| crystal | system | functional | remark | result |
|---|---|---|---|---|
| a Ga vacancy with added 3 H near the interface of amorphous SiO2 on amorphous InGaZnO4 (model 2) | 2.4 Å into the amorphous InGaZnO4 from interface 1 | HSE06 hybrid DFT | one site in one model | net spin magnetic moment in charge state +4 2 μ_B; largest local magnetic moment by Hirshfeld analysis, on O, charge state +4 0.96 μ_B |
| an O vacancy near the interface of nitrided SiO2 on the polar faces of 4H-SiC | 2.3 Å into the amorphous SiO2 from interface 2, the C face, (000-1), of 4H-SiC against nitrided SiO2, at a site bonded to 2 Si | HSE06 hybrid DFT | one site in one model | net spin magnetic moment in charge state 0 0.00 μ_B; smallest Si-Si interatomic distance across the vacant site (charge state 0) 2.47 Å |